[r2SCAN+rVV10+SOC] Ga4 Ge1 Sb2 Se1 (I4̄2m): calculated Eg = 0.19 eV
[GGA-PBEsol] Mo4GeSn3 (P-6m2): calculated Eg = 0.00 eV